DFT (PBEsol) predicts that NiFeMg2F8 [Immm] has a formation energy per atom of -2.7 eV/atom.